DFT results

Calculations on ordered Si2Se0.5S0.5 [P-1] with r2SCAN+rVV10 yield a Voigt–Reuss–Hill shear modulus of 28.04 GPa, a polycrystalline Young's modulus (Hill) of 68.06 GPa, an E_mix (ref. Si2Se and Si2S, both Cmcm) of -1.732 meV atom⁻¹ and a ν_VRH of 0.214. Calculations on the (100) facet of ZrNi5B2 [Immm] (film thickness 5.1 Å) with HSE yield a N(E) within ~0.2 eV of E_F of 0.370 states/eV per atom. With r2SCAN+rVV10, we obtain for La3MnRu5Sb6 [P2] (two solute atoms far from each other) (remark: doubtful: it includes the strain energy of another functional's geometry) an energy of the pair relative to the two isolated defects of 0.073 eV. With r²SCAN, we obtain for neutral Li at an interstitial site in Cd2BiAsO6 [Cmc21] (periodic cell with 40 atoms) a largest displacement magnitude among host-lattice atoms of 0.637 Å. Calculations on the (11-20) facet of Li2Nb2Se3S [P3m1] (film thickness 8.6 Å) with HSE yield a computed band gap of 0.43 eV. With vdW-DF2, we obtain for Hf4GaAlN2 [P-6m2] a N(E) within ~0.4 eV of E_F of 0.328 states/eV per atom. Calculations on the (100) facet of ordered Cd0.25Zn0.75O [I-42m] (film thickness 11.7 Å) with AM05 yield an ionization potential of 6.11 eV. Calculations on a substitutional W dopant in Si-III (1/64 substitution) with GGA-PBEsol (remark: doubtful: the moment doesn't fit the electron count, so bands are partly filled on this k-mesh) yield a computed energy of the lowest unoccupied state relative to the highest occupied state of 0.000 eV. With HISS+SOC, we obtain for the (100) surface of Cu2InGaSe2Te2 [C2] (5.9 Å film) an E_vac − E_CBM of 3.57 eV. Calculations on the neutral S self-interstitial in NbWMoS6 [P3m1] (36-atom supercell, elemental reference states) with HSE06+D3(BJ) (remark: doubtful: it includes the strain energy of another functional's geometry) yield a formation energy E_f of 1.70 eV. With PET-OMat-S (machine-learned potential), we obtain for a neutral Cr-site vacancy in CrIr2Zn [P4/mmm] (32-atom supercell, elemental reference states) a formation energy E_f of 2.91 eV. Calculations on the (110) facet of La3NOS2 [C2/m] (film thickness 7.8 Å) with vdW-DF (remark: doubtful: it includes the strain energy of another functional's geometry) yield a surface energy of 1.18 J/m^2. With r²SCAN, we obtain for TiCoPtAl [I-4m2] a bulk modulus of 205 GPa. Calculations on a neutral Sc antisite on the Pd site (13-fold site) in ScPd6Sn2 [P-62m] (periodic cell with 27 atoms) with LDA yield a N(E) within ~0.4 eV of E_F of 0.338 states/eV per atom. Calculations on FePd3Au [C2/c] with GGA-PBEsol yield a N(E) within ~0.4 eV of E_F of 0.811 states/eV per atom, a DOS spin polarization near E_F of -44.11 % and a maximum spin magnetic moment on a single atom of 3.267 Bohr magnetons. Calculations on BaYPt2P2 [P-3m1] with HSE yield a N(E) within ~0.2 eV of E_F of 0.166 states/eV per atom.